First-principles data

We ran r²SCAN+rVV10 on a pseudomorphic Ir overlayer on Cu(100) (remark: this method missed its lab check on wetting) and found that its ΔEf (ML 1) per atom vs. unstrained bulk metal, negative for wetting is 0.81 eV, its energy per atom to add ML 2, referenced to strain-free bulk metal is 0.48 eV, its energy per atom to add ML 3, referenced to strain-free bulk metal is 0.37 eV, its γ(1 ML/substrate) − γ(bare substrate), with μ_metal = E_bulk is 2.04 J/m^2, its binding energy per atom of the first monolayer relative to free atoms (positive = bound) is 6.77 eV and its first-monolayer subsurface energy relative to the surface overlayer, per atom (negative if burial is favoured) is -0.17 eV. We ran transition-state theory on r²SCAN+rVV10 on RuO4 adsorbed on a full inhibitor layer of (dimethylamino)dimethyl(octyl)silane (bound by SiMe2(nOct)(NMe2) + H* → SiC10H23* + C2H7N; 0.7 per nm²) on methylated amorphous SiO2 (a model of SiOCH), with 2.8 Si-CH3 and 1.4 OH per nm² (1.45 nm² cell) (remark: not checked against measurements; one patch of a glass that a learned potential made; the slab may have a lower form; with estimated vibrations) and found that its activation energy for molecular desorption from the Arrhenius equation at 250 °C is 0.33 eV, its log10 of the pre-exponential for desorption of the adsorbed molecule without reaction, in s⁻¹, at 250 °C is 15.4, its log10 of the molecular desorption rate constant in s⁻¹ at 150 °C is 11.5, its log10 of the molecular desorption rate constant in s⁻¹ at 250 °C is 12.3 and its log10 of the molecular desorption rate constant in s⁻¹ at 350 °C is 12.7. We ran LAK on r²SCAN geometries on a Ga atom (bonded to 4 O; to 5 O without the defect; 3.27 Å from the defect) at an O vacancy holding two H (charge 0; as two H on metals; the missing O was bonded to 1 In and 2 Ga; nearest metals Ga at 1.9 Å, In at 2.4 Å, In at 3.1 Å, Ga at 3.3 Å and Ga at 3.4 Å) in non-crystalline In-Ga oxide of metal composition In:Ga = 1:2 (remark: such values missed their lab check; a learned potential made the glass; includes a lasting rearrangement of the glass) and found that its ⁷¹Ga QCC (C_Q) is 14.3 MHz. We ran ωB97M-V//ωB97X-D3(BJ) on the gas-phase dissociation AlCl2(OiPr)⁻ → AlCl2⁻ + OiPr (remark: not checked against measurements) and found that its fragmentation energy at 0 K is 3.33 eV. We ran ωB97M-V//ωB97X-D3(BJ) on the gas-phase protolysis Co(CH2CHCH2)(CO)3 + HCl → CoCl(CO)3 + CH3CHCH2 (remark: this method missed its lab check on activation energies) and found that its enthalpy barrier at 298 K with respect to the free reactants on the triplet potential energy surface is 67.4 kJ/mol. We ran LAK ΔSCF on r²SCAN geometries on a Zn atom (with a share of the trapped electrons; neighbours O at 1.99, 2.04 and 2.06 Å; nearest metal Ga at 2.57 Å; 1.63 Å from the defect) at an O vacancy (charge 0; the missing O was bonded to 1 Ga and 2 Zn; nearest metals Ga at 1.5 Å, Zn at 1.6 Å, Zn at 2.0 Å, Ga at 3.1 Å and Zn at 3.6 Å) in non-crystalline Ga-Zn oxide of metal composition Ga:Zn = 1:2 (remark: not checked against measurements; a learned potential made the glass) and found that its Zn 2p binding energy relative to the average for zinc in the defect-free film is 0.03 eV. When the vacancy–H complex (V_Ga–Hᵢ) in zincblende GaP [#216] (charge 0, C3v symmetry, local vibrational mode: the highest of 2, mainly a stretch of P-H) is calculated with r2SCAN (remark: a nearby empty level may soften the modes too much), the Δω_harm (H→D at the defect) is -673.8 cm⁻¹ and the harmonic H/D frequency ratio with the defect's H replaced by D is 1.392. When a Ga atom (bonded to 5 O; 3.16 Å from the defect) at interstitial H (charge -1; as a hydroxyl; nearest metals Ga at 2.4 Å, Zn at 2.5 Å, Zn at 2.6 Å, Zn at 2.7 Å and Ga at 2.9 Å) in a-InGaZnO (In:Ga:Zn = 1:3:6) is calculated with r2SCAN (remark: such values missed their lab check; a learned potential made the glass; metals trap two of the electrons, and in HSE06 such forms are almost never as stable as charge +1; includes a lasting rearrangement of the glass), the ⁷¹Ga QCC (C_Q) is 17.1 MHz and the quadrupole asymmetry parameter η is 0.64. We ran r²SCAN+rVV10 on dimethylamine adsorbed on an adsorbate-free Rh(111) surface (molecularly adsorbed at 1.01 per nm²) and found that its E_def(surface) is 0.08 eV, its energy cost of distorting the adsorbate from its free geometry to its adsorbed geometry is 0.03 eV, its interaction energy between the deformed adsorbate and the deformed surface is -1.72 eV and its non-local dispersion part of the adsorption energy is -0.40 eV. We ran r2SCAN on a hafnium–oxygen divacancy (V_Hf–V_O) in monoclinic HfO₂ (-2 charge state, on the oxygen site with 3 hafnium neighbors between 2.04 and 2.14 Å) and found that its net Bader charge of one oxygen atom located 3.1 Å from the center of the defect, for the lower-valued of 2 kinds of site there is -1.39 e, its mean Bader charge on the 2 O atoms in the higher-valued of 2 groups at 3.1 Å from the defect centre is -1.31 e, its atoms-in-molecules (AIM) charge of one hafnium atom 3.1 Å from the defect's center is 2.60 e, its net Bader charge of one oxygen atom located 3.3 Å from the center of the defect, for the lower-valued of 2 kinds of site there is -1.36 e, its mean Bader charge on the 2 O atoms in the higher-valued of 2 groups at 3.3 Å from the defect centre is -1.29 e and its mean Bader charge per atom for 2 Hf atoms lying 3.7 Å from the defect center is 2.62 e. We ran ωB97M-V/C-PCM//B3LYP-D4 on the aqueous cleavage of the Ge-Ge bond of GeH3-GeH3 (a cluster model of germanium) by HF (3 further explicit waters, etchant at 1 mol/L, direct path with no adduct) (remark: this method missed its lab check) and found that its G(reactant complex) − G(separated reactants) at 25 °C is 40.8 kJ/mol and its activation free energy with respect to the isolated reactants at 25 °C (Ge–Ge scission with Ge–F formation and 4 H transfers) is 165.8 kJ/mol. When the gas-phase dissociative electron attachment e⁻ + AuMe3 → AuMe2⁻ + CH3 is calculated with CCSD(T)//ωB97X-D3(BJ) (remark: not checked against measurements), the thermochemical threshold Eth(0 K) is -1.01 eV. We ran PBEsol + defect scattering theory on a vanadium vacancy (Vac_V) in Al₃V [#139] (Strukturbericht D0_22) (remark: not checked against measurements; only the initial slope, as a whole at.% may add far less) and found that its average residual resistivity per at.% over crystal directions, dilute limit is 107 μΩ cm per at.%. When the reaction Ti-O + H2O → Ti-OH + H-O of one molecule with one Ti-O bond in amorphous SrTiO3 (mean over 3 typical bonds) is calculated with r²SCAN+rVV10 (remark: barely checked against measurements; a learned potential made the glass; probably about 0.2 eV too low, to judge by coupled cluster on molecules; the search is unsure in glasses with a metal; at some sites the attacked bond doesn't fully break; at some sites a higher saddle may lie on the way), the transition-state energy relative to the gas-phase molecule and pristine glass is 0.54 eV. We ran r²SCAN+rVV10//rev-vdW-DF2 on SiHCH₃* → CH₃* + SiH* on Mo(110) (remark: the same calculation in rev-vdW-DF2 missed its lab check) and found that its transition-state energy relative to the adsorbed reactant is 1.11 eV. When the gas-phase ion-pair formation e⁻ + VCl3(NMe2) → VCl2(NMe2)⁺ + Cl⁻ + e⁻ is calculated with B2GP-PLYP-D3(BJ)//ωB97X-D3(BJ) (remark: not checked against measurements; spin-contaminated), the thermochemical threshold Eth(0 K) is 7.67 eV. When the Ge–vacancy complex (Ge_Al–V_Al) in sapphire (Al₂O₃) (charge 0, spin 1, about C1 symmetry, nucleus: O with 4 Al at 1.86 to 2.04 Å, 2.3 Å from the atom with the most spin, mean of 2 alike) is calculated with HSE06 (remark: the ground state is unsure), the net p-electron spin within the atom's projector augmented-wave sphere is 0.114 electrons. When a gain peak (mostly the O-C stretch of CH3 bonded to O) in the infrared difference spectrum (after less before, reacting groups only, field normal to the surface, 20 cm-1 line width) of the step N-H* + Hf(OMe)4 → N-Hf(OMe)3* + MeOH on β-Si₃N₄(0001) with 6.0 NH₂/nm² and 6.0 NH/nm² (in-plane cell area of 1.5 nm²) is calculated with r²SCAN+rVV10 (remark: not checked against measurements; the product may have lower forms), the per-cell gain in infrared absorption intensity, given as that of one equally tall line is 160 km/mol. We ran ωB97X-D3(BJ) on the transition state for gas-phase addition of N₂H₄ to MoO₂I₂ to form MoO(NH₂NH)(OH)I₂ (on the singlet potential energy surface) and found that its imaginary frequency magnitude is 1547 cm⁻¹ and its net charge of the first reactant fragment from Hirshfeld population analysis is -0.21 e. We ran r²SCAN+rVV10//rev-vdW-DF2 on Ru(cyclo[CH2CHCHCHCHCH])(cymene) adsorbed on Ru(10-11) (cymene: p-cymene) (remark: the same calculation in rev-vdW-DF2 missed its lab check) and found that its formation energy E_f with respect to solid ruthenium and gaseous CH₄ and H₂ is 12.30 eV. When an O vacancy in amorphous In-Ga-Zn oxide (In:Ga:Zn = 10:1:1) (mean over sites) is calculated with HISS (remark: a learned potential made the glass; not checked against measurements), the lowest single-hop migration barrier of the vacancy in charge state +2 is 0.58 eV. When gas-phase elimination of atomic bromine from HfBr₃⁺ yielding HfBr₂⁺ is calculated with ωB97M-V//ωB97X-D3(BJ) (remark: not checked against measurements), the fragmentation energy at 0 K is 4.24 eV. When the reaction MoO2Cl2 → MoO2Cl* + Cl* (dissociative adsorption) on bare Pt(111) (1.07 nm² cell) is calculated with transition-state theory on rev-vdW-DF2//r²SCAN+rVV10 (remark: r2SCAN+rVV10 missed its lab check on barriers; a higher saddle may lie on the way; a lower path may exist; its electronic state is in doubt; the saddle covers only a later part of the step; the saddle may be that of another motion), the common logarithm of the rate constant in s⁻¹ for going from the path's initial state over the barrier at 100 °C is 11.5, the common logarithm of the rate constant in s⁻¹ for going from the path's initial state over the barrier at 200 °C is 11.7, the common logarithm of the rate constant in s⁻¹ for going from the path's initial state over the barrier at 300 °C is 11.8 and the common logarithm of the rate constant in s⁻¹ for going from the path's initial state over the barrier at 400 °C is 11.9. When the gas-phase reaction SeH(tBu) → SeH + tBu is calculated with a collision-limit estimate on ωB97M(2)//PBE0-D3(BJ) (remark: not checked against measurements), the log10 of an upper bound on the high-pressure rate constant in s⁻¹ at 200 °C is -10.2, the log10 of an upper bound on the high-pressure rate constant in s⁻¹ at 300 °C is -5.3 and the log10 of an upper bound on the high-pressure rate constant in s⁻¹ at 400 °C is -1.8.